Formula & Symmetry & System & Method & Remark & Result \\
\hline
gaseous Ir(allyl)(CO)2 & - & name: (allyl)dicarbonyliridium & G0W0@ωB97X-D3(BJ)//ωB97X-D3(BJ) & not checked against measurements & binding energy of occupied level 7 counted down from the HOMO, degenerate levels counted once 15.2 eV; binding energy of occupied level 8 counted down from the HOMO, degenerate levels counted once 15.5 eV; binding energy of occupied level 9 counted down from the HOMO, degenerate levels counted once 15.8 eV; binding energy of occupied level 10 counted down from the HOMO, degenerate levels counted once 16.1 eV; binding energy of occupied level 11 counted down from the HOMO, degenerate levels counted once 17.0 eV; binding energy of occupied level 12 counted down from the HOMO, degenerate levels counted once 18.7 eV \\
the gas-phase protolysis TaH3Br2 + H2 → TaH4Br + HBr & - & - & ωB97M-V//ωB97X-D3(BJ) & this method missed its lab check on transition metals' reaction enthalpies & heat of reaction ΔH at 298 K 186.3 kJ mol⁻¹; Δ$_r$G(100 °C, 1 bar) 175.4 kJ mol⁻¹; Δ$_r$G(200 °C, 1 bar) 172.3 kJ mol⁻¹; Δ$_r$G(300 °C, 1 bar) 169.3 kJ mol⁻¹; Δ$_r$G(400 °C, 1 bar) 166.4 kJ mol⁻¹ \\
anatase TiO$_2$ & I4$_1$/amd & nickel incorporated on the titanium sublattice, charge +2, spin 1, about C2 symmetry, nucleus: Ni with 6 O at 1.84 to 1.86 Å, part of the defect, 1.84 Å from the atom with the most spin & DD-PBE0 on HSE06 geometries & transition-metal guests' couplings missed their lab check; a lower, rearranged state exists & ⁶¹Ni isotropic hyperfine coupling constant a$_{iso}$ 17.5 MHz; ⁶¹Ni anisotropic hyperfine interaction constant b (A$_∥$ = a + 2b) 4.83 MHz \\
rutile TiO$_2$ with 1 Zn substituting for Ti and 1 Zn interstitial per 16 formula units & - & lowest arrangement found, stress-free, space group Cm & r2SCAN+rVV10 & not checked against measurements; the rutile cell can't hold a distortion that may lower it & relative contribution of O orbitals to the VB edge 0.85; relative contribution of Zn orbitals to the VB edge 0.11; CBM Ti fraction 0.94; CBM O fraction 0.05 \\
isolated Hf adatom on H-covered Ru(0001) (1 ML H, fcc sites) & - & - & r2SCAN+rVV10 & this method missed its lab check on barriers; the adatom is metastable, as it's lower once it enters or rearranges the surface; it may sink or react before it hops & hopping barrier along the easiest diffusion direction 0.529 eV \\
α-cristobalite SiO2(101) with 4.9 single silanols per nm² & - & surface O atom (bonded to Si, and to Si of the adsorbate; 0.3 Å below the adsorbate-free surface's top heavy atom) beside the adsorbed product of the step O-SiHMe(OEt)* + O3 → O-SiH(OEt)(OOOMe)* (earlier: SiHMe(OEt)2 binds at O-H and loses OEt as EtOH), coverage 0.61 per nm² & r2SCAN+rVV10 & the product may have lower forms & length of the O–Si bond 1.61 Å; r(O_surf–Si_ads) 1.61 Å \\
perovskite-type GdScO$_3$ & - & (111) film at +2% biaxial strain, space group P21/c, pseudocubic axes a ≤ b ≤ c, single domain at 0 K and fixed strain & PBEsol & not checked against measurements & smallest principal value of the zero-frequency dielectric tensor 22.4; middle eigenvalue of ε$_{static}$ 25.5; maximum principal static relative permittivity 30.7 \\
Si & - & pair made of an iron interstitial defect and a substitutional zinc impurity, in its lowest form at each charge & HSE06 & - & lowest principal value of the defect elastic dipole, q = -1, Fermi energy at the valence-band maximum (expansion positive) 3.0 eV; elastic dipole tensor, middle principal component, q = -1, E$_F$ at VBM, positive if the defect expands the lattice 3.0 eV; largest elastic dipole eigenvalue at charge -1, Fermi energy at the valence-band maximum (positive if the lattice expands) 5.4 eV \\
self-trapped holes (a peroxide at charge +2) in amorphous InGaZnO4 (cooled at 270 K/ps) & - & on atoms within a few Å of an O site at the top of the valence band, originally bonded to Zn at 1.94 Å, Zn at 1.99 Å, Zn at 2.00 Å, In at 2.22 Å & DD-PBE0 & a learned potential made the glass; not checked against measurements, and a related check on crystals missed; a single hole may be bound too weakly; one site in one model; includes a lasting rearrangement of the glass & E$_c$ − ε(+2/+1) 1.41 eV; E$_c$ − ε(+1/0) 1.97 eV; ε(+2/+1) − E$_v$ 2.18 eV; ε(+1/0) − E$_v$ 1.61 eV \\
LaCl3(10-10) & - & reaction La(CF3COO)2* + Cl* → La vacancy + LaCl(CF3COO)2(g) at a top La atom (originally bonded to 8 Cl), 1.96 nm² cell & r2SCAN+rVV10 & not checked against measurements & energy required for desorption of the etch product 5.11 eV \\
amorphous In-Ga-Zn-O (In:Ga:Zn = 2:1:2) & - & O atom (bonded to 1 In and 2 Ga; 2.79 Å from the defect) at interstitial H (charge -1; as H on metal; nearest metals Zn at 1.7 Å, Ga at 2.0 Å, Zn at 2.0 Å, Ga at 3.1 Å and Zn at 3.2 Å) & r2SCAN & such values missed their lab check; a learned potential made the glass; usually not the lowest form at this charge & ¹⁷O quadrupole coupling C_Q (eQV_zz/h) 4.98 MHz; quadrupole asymmetry parameter η 0.27 \\
splitting of surface-bound WCl$_6$ into adsorbed WCl$_5$ and one chlorine adatom on the silicon-terminated (112) face of tetragonal WSi$_2$ precovered with 4.8 iodine atoms per square nanometer & - & 1.24 nm² cell & optB88-vdW//rev-vdW-DF2 & the same calculation in rev-vdW-DF2 missed its lab check on clean surfaces' barriers; the layer rearranges into a higher form than its reference, and a lower one may exist; the saddle has no imaginary mode on a rigid slab & reaction barrier measured from the adsorbed reactant 0.25 eV \\
amorphous In-Ga-Zn-O (In:Ga:Zn = 3:2:1) & - & Zn atom (bonded to 4 O; to 5 O without the defect; 3.63 Å from the defect) at interstitial H (charge +1; as a hydroxyl; nearest metals Zn at 2.4 Å, In at 2.6 Å, Zn at 2.8 Å, Ga at 3.2 Å and Ga at 3.4 Å) & LAK on r2SCAN geometries & such values missed their lab check; a learned potential made the glass; the sign means little, as η is near 1 & QCC C_Q for Zn-67 -16.4 MHz \\
reaction of Ga(C$_2$H$_5$)$_2$F with HF to form Ga(C$_2$H$_5$)F$_2$ and C$_2$H$_6$ in the gas phase & - & - & ωB97X-D3(BJ) & - & entropy of activation at 298 K with respect to the free reactants (singlet channel, 1 bar standard state) -142.5 J/(mol K); ZPE contribution to ΔH‡ relative to the separated reactants on the singlet surface -0.1 kJ mol⁻¹ \\
zircon (ZrSiO$_4$) & - & pair made of fluorine incorporated on the oxygen sublattice and fluorine incorporated on the oxygen sublattice, charge +1, spin 1/2, about C2 symmetry, nucleus: Zr with 6 O at 2.14 to 2.33 Å and 2 F at 2.32 Å, with the most spin & HSE06 & not checked against measurements; this charge is never the stable one & quadrupolar coupling constant of ⁹¹Zr -30.4 MHz; η 0.07 \\
hydroxylated α-Al2O3(0001), with 15.3 bridging OH per nm² & - & C atom (bonded to 3 H and N; one of 3 alike) of intact adsorbed AlH3(NMe3), coverage 0.73 per nm² & PBEsol ΔSCF on r2SCAN+rVV10 geometries & not checked against measurements & core-level C 1s binding-energy shift (relative to C bonded to 3 H and N in gaseous AlH3(NMe3)) -1.26 eV \\
A-La$_2$O$_3$ & - & diffusion of interstitial bromine, path: the lowest for long-range travel within one plane, charge -1 & PBEsol & not checked against measurements & migration barrier 1.06 eV; volume of migration, defined as +∂E$_m$/∂p 4.9 Å3; rate of change of the diffusion barrier with equibiaxial tensile strain in the (001) plane 148 meV/%; lower limit over orientations of the slope of hopping barrier versus tensile strain, uniaxial loading along [100] -54 meV/%; maximum strain derivative of the migration barrier over orientations, uniaxial stress along [100] (tensile strain positive) 172 meV/% \\
Zr–O bond cleavage in Zr(OH)$_3$-OZr(OH)$_3$ (ZrO$_2$ cluster model) by HO$_2$⁻ in aqueous solution with the anion's O–O bond left intact & - & 3 further explicit waters, etchant at 1 mol/L, a path on which the metal first binds the new group & r2SCAN-D4/SMD//B3LYP-D4 & this method missed its lab check; the metal has fewer neighbors than in many solids, so may react far more easily than its film; the metal may hold too few waters; ωB97M-V's barriers on metals are below measured ones; forms with a further bridge, which can be much lower, were left out & Δ‡G at 25 °C (greatest increase from the reactants or any preceding local minimum) 37.2 kJ mol⁻¹; log₁₀(k$_{TST}$/s⁻¹) per bond (25 °C, [etchant] = 1 M) 6.3 \\
the gas-phase protolysis Rh(CH2CHCH2)(CO)2 + CH3SH → Rh(CH3S)(CO)2 + CH3CHCH2 & - & - & ωB97M-V//ωB97X-D3(BJ) & this method missed its lab check on activation energies & singlet TS enthalpy relative to isolated reactants (T = 298 K) 44.6 kJ mol⁻¹ \\
the reaction Ir(hfac)(CO)2(g) + 5/2 CH3OH(g) → Ir(s) + 5/2 CHCF(g) + 2 CO2(g) + 5/2 HCHO(g) + 7/2 HF(g) & - & hfac: hexafluoroacetylacetonate & ωB97M(2) with measured sublimation enthalpies & the same calculation in ωB97M-V missed its lab check & enthalpy change of the reaction at 298 K 7.43 eV \\
amorphous ternary oxide containing indium and zinc in a mole ratio of 1 to 3 & - & O atom (bonded to 2 In and 2 Zn; 2.50 Å from the defect) at an O vacancy holding two H (charge +2; as one H on metal and a hydroxyl; the missing O was bonded to 3 In and 1 Zn; nearest metals Zn at 1.7 Å, In at 2.0 Å, In at 2.6 Å, In at 3.0 Å and In at 3.6 Å) & HSE06 on r2SCAN geometries & such values missed their lab check; a learned potential made the glass & ¹⁷O quadrupole coupling C_Q (eQV_zz/h) -2.75 MHz \\
Hf-site In near the a-HfO$_2$/a-InGa$_3$Zn$_2$O$_8$ interface & - & 2.2 Å into the amorphous HfO2 from interface 2, at a site bonded to 6 O & HSE06 & one site in one model; a metastable level; involves a charge at which the stack's own anions bond to each other; this method missed its lab check; includes rebonding & configuration coordinate displacement ΔQ for the +1/0 transition 11.5 amu^½ Å \\
amorphous In-Ga-Zn-O (In:Ga:Zn = 4:2:3) & - & O atom (bonded to 3 In and 1 Ga; 3.77 Å from the defect) at an O vacancy holding one H (charge -1; as H on metal; the missing O was bonded to 3 In and 1 Zn; nearest metals In at 2.0 Å, In at 2.0 Å, Zn at 2.3 Å, In at 2.7 Å and Zn at 3.2 Å) & r2SCAN & not checked against measurements; a learned potential made the glass; it may ionize in a larger cell; metals trap two of the electrons, and in HSE06 such forms are almost never as stable as charge +1; without the cell's charged background, about 0.2 eV higher per unit of positive charge; with the core hole its sign may differ & initial-state contribution to the O 1s binding energy shift from the average over O atoms in the defect-free film -0.32 eV; ΔE$_B$(O 1s, initial state) with respect to the same site in the defect-free cell -0.17 eV \\
amorphous In-Ga-Zn-O (In:Ga:Zn = 1:3:2) & - & O atom (neighbours Ga at 1.83 Å (which has 4 O), Ga at 1.90 Å (4 O), In at 2.26 Å (6 O)), defect-free, quenched sample 7, 1 eV broadening, energy scale calibrated to ZnO's measured peak & r2SCAN with a full core hole & such values missed their lab check; a learned potential made the glass & O K-edge absorption threshold (taken at a cross-section of 0.25 Mb) 532.34 eV; center of gravity of the O K-edge absorption from 528 to 548 eV 538.47 eV; energy of the 1st of 2 peaks in the oxygen K-edge X-ray absorption spectrum 534.2 eV; position of the 2nd of 2 oxygen K-edge absorption peaks 539.1 eV \\